Calculated properties

## a-Al$_2$O$_3$ functionalized with OH at 7.2 groups/nm², C atom (bonded to 2 H, N and C) of intact adsorbed EtNH2, surface coverage 0.90 nm⁻²
HSE06 ΔSCF on r2SCAN+rVV10 geometries results
remark: one small patch, and a learned potential made the glass; the surface is metastable, as it has a lower form
core-level C 1s binding energy (from the vacuum level of the adsorbate-free surface, calibrated to one measured line): 291.77 eV

## bare Mo(110), C atom (bonded to 3 H and N; one of 4 alike) of intact adsorbed Mo(NtBu)2(NMe2)2, coverage 0.65 per nm²
PBEsol ΔSCF on r2SCAN+rVV10 geometries results
remark: its lab check passed, but had no case like this; at best metastable, as a reacted form is lower
core-level C 1s binding energy (from the Fermi level, calibrated to one measured line): 285.37 eV

## dried amorphous SiO2, with strained, exposed Si and 1.4 free OH per nm², C atom (bonded to 3 H and C; one of 4 alike) of intact adsorbed Zr(NEtMe)4, coverage 0.69 per nm²
r2SCAN ΔSCF on r2SCAN+rVV10 geometries results
remark: its lab check passed, but had no case like this; one small patch, and a learned potential made the glass; the surface is metastable, as it has a lower form; at best metastable, as a reacted form is lower
core-level C 1s binding energy (from the vacuum level of the adsorbate-free surface, calibrated to one measured line): 290.16 eV

## hydroxylated monoclinic HfO2(-111), with 2.3 terminal OH and 2.3 bridging OH per nm², C atom (in C9H16HfN2; bonded to 2 H, N and Hf) of the adsorbed product of the step O-Hf(C5H5)(NMe2)2* + O → O-Hf(C5H5)(NMe2)(NMeCH2)* + OH (earlier: HfCp(NMe2)3 binds at O-H and loses NMe2 as HNMe2), coverage 0.76 per nm²
r2SCAN ΔSCF on r2SCAN+rVV10 geometries results
remark: its lab check passed, but had no case like this; the product may have lower forms
core-level C 1s binding energy (from the vacuum level of the adsorbate-free surface, calibrated to one measured line): 289.55 eV